{"compound": "monoclinic Cu₆AgNi", "space_group": "P2/m", "method": "r²SCAN", "density of states N(E) averaged over approximately E_F ± 0.2 eV [states/eV per atom]": 0.350}
{"compound": "CaCoNiPb2", "space_group": "P42/mmc", "method": "v2-sregTM", "density of states N(E) averaged over approximately E_F ± 0.2 eV [states/eV per atom]": 0.571, "spin polarization near the Fermi level [%]": 4.45, "largest local spin magnetic moment μ_spin [μB]": 1.280}
{"compound": "cubic CoFeTaTi", "space_group": "F4̄3m", "system": "(001) in-plane biaxial strain of -2%", "method": "r²SCAN+SOC", "density of states N(E) averaged over approximately E_F ± 0.2 eV [states/eV per atom]": 0.620, "largest local spin magnetic moment μ_spin [μB]": 1.314, "largest single-atom μ_orb (magnitude) [μB]": 0.055}
{"compound": "tetragonal NiPt₃Fe₄", "space_group": "I4/mmm", "method": "GGA-PBEsol", "density of states N(E) averaged over approximately E_F ± 0.2 eV [states/eV per atom]": 0.644, "spin polarization near the Fermi level [%]": -42.59, "largest local spin magnetic moment μ_spin [μB]": 2.784}
{"compound": "trigonal Cd₂AgY₃", "space_group": "P3̄m1", "method": "HSEsol", "density of states N(E) averaged over approximately E_F ± 0.2 eV [states/eV per atom]": 0.623}
{"compound": "rhombohedral HfTi₂CrN₄", "space_group": "R3m", "system": "under 4 GPa", "method": "GGA-PBEsol", "density of states N(E) averaged over approximately E_F ± 0.2 eV [states/eV per atom]": 0.325, "spin polarization near the Fermi level [%]": -22.09, "largest local spin magnetic moment μ_spin [μB]": 2.074}
{"compound": "tetragonal Sn₂AuPdLa", "space_group": "P4/nmm", "system": "uniaxially strained by +1.5% along [110]", "method": "HSE", "density of states N(E) averaged over approximately E_F ± 0.2 eV [states/eV per atom]": 0.308}
{"compound": "Y2C electride", "space_group": "R-3m", "method": "AM05", "density of states N(E) averaged over approximately E_F ± 0.2 eV [states/eV per atom]": 0.927, "mean Fermi speed [10⁵ m/s]": 2.286}